orthorhombic TiGeSi (space group F222), As dopant on a Si site, substitution level 1/12 | r2SCAN meta-GGA | N(E) within ~0.4 eV of EF 0.335 states/eV per atom
triclinic InAlBr4 (space group P-1) | rev-vdW-DF2 | a 3.781 Å | b-axis lattice constant 6.422 Å | lattice parameter c 8.195 Å | mass per unit volume 4.319 g/cm^3 | mean nearest-neighbour distance 2.633 Å | In–neighbour distance averaged over the 6 closest atoms 3.320 Å
Ba2SnPbHf4O12 (space group Pmm2) | MACE-MPA-0 (machine-learned potential) | highest Gamma-point phonon wavenumber of the calculated cell 762.9 cm^-1
dhcp Co (space group P63/mmc), (10-10) surface, 6.5 Å film | r2SCAN meta-GGA | E_vac − EF 4.88 eV; vs lab value: Co (hcp, P63/mmc): work function 5 eV
monoclinic Bi4Sb2Te9 (space group C2/m), 2D sheet, layer number N = 1 | rVV10 | CBM depth below vacuum 4.62 eV
(100)-oriented tetragonal HgCd2SeTe2 surface (space group I-4m2), 9.2 Å thick film | GGA-PBE | surface energy γ 0.17 J m⁻²
rhombohedral Ge3Si3N8 (space group R-3m), C dopant on a N site (next to 2 Ge and 2 Si), substitution level 1/16 | r2SCAN meta-GGA | a 5.674 Å | lattice parameter c 13.90 Å | ⟨dNN⟩ (dopant site, 4-fold coordination) 1.951 Å | change in average atomic volume 1.084 %
SnGe4SeTe4 (space group R3m), (11-20) surface, 8.4 Å film | r2SCAN meta-GGA | mean nearest-neighbour distance 2.732 Å | separation of the film's two opposite outermost atomic planes 6.435 Å | shortest interatomic contact 2.649 Å
(010)-oriented orthorhombic CoNiAl2 surface (space group Pmc21), 9.8 Å thick film | GGA-PBEsol | N(E) within ~0.2 eV of EF 0.532 states/eV per atom
1T-PtSSe | PBE+D3(BJ) | volume per atom 18.4 Å³/atom
(110)-oriented tetragonal InAlN2 surface (space group I-42d), 10.0 Å thick film | PBE0@PBE | computed minimum direct band gap 3.004 eV; vs lab value: Al0.5In0.5N (alloy, wurtzite, P63mc): optical gap 2.56 eV (film, sputtered on sapphire, degenerate n-type 10^20-10^21 cm-3, Burstein-Moss shifted)
monoclinic W2SSe3 (space group C2/m) | PET-OMat-S+D3(BJ) (machine-learned potential) | volume per atom 19.4 Å³/atom
tetragonal SiGe3 (space group P-4m2) | GGA-PBEsol | volume per atom 22.2 Å³/atom
orthorhombic Ti2Nb2CoRu3 (space group Fmmm) | GGA-PBE | net spin moment 0.24 Bohr magnetons per atom
monoclinic Ga2Al3Sb5 (space group Cm), neutral Al-site vacancy (site 2 of 3), supercell of 30 atoms | PBE+D3(BJ) (remark: doubtful) | net spin magnetic moment per cell 0.327 μ_B | maximum local spin moment 0.057 μ_B
monoclinic Ge5S2Te3 (space group Cm) | GGA-PBEsol | volume per atom 23.3 Å³/atom
rock-salt hafnium nitride, H dopant on a N site, substitution level 1/16 | GGA-PBE | a 4.533 Å | ⟨dNN⟩ (dopant site, 6-fold coordination) 2.248 Å | change in average atomic volume -0.081 %
tetragonal InGa2N3 (space group I-4m2), neutral Ga-site vacancy, 30-atom cell, μi = μi(pure element) | GGA-PBEsol | energy of formation 7.45 eV
(110)-oriented tetragonal Ru2HgSi surface (space group P4/mmm), 8.3 Å thick film | GGA-PBE (remark: doubtful: it includes the strain energy of another functional's geometry) | surface energy γ 1.33 J m⁻²
hexagonal MoWS4 (space group P-6m2), Cl dopant on a S site (next to 3 W), substitution level 1/16 | PBE+D3(BJ) (remark: doubtful) | net spin magnetic moment per cell 0.132 μ_B | maximum local spin moment 0.029 μ_B
(11-20)-oriented hexagonal Mg2PCl surface (space group P-6m2), 11.2 Å thick film | PBE0@PBE | CBM depth below vacuum 2.77 eV
cubic rhodium ditelluride (space group Pa-3), P dopant on a Te site, substitution level 1/16 | DFT-LDA | N(E) within ~0.4 eV of EF 0.593 states/eV per atom
(110)-oriented cubic cadmium oxide surface (space group F-43m), 5.4 Å thick film | HSE06+D3(BJ) | CBM depth below vacuum 4.43 eV
(10-10)-oriented wurtzite gallium phosphide surface (space group P63mc), 10.1 Å thick film | revPBE+D3 | CBM depth below vacuum 3.58 eV; vs lab value: GaP (cubic, F-43m): electron affinity 4 eV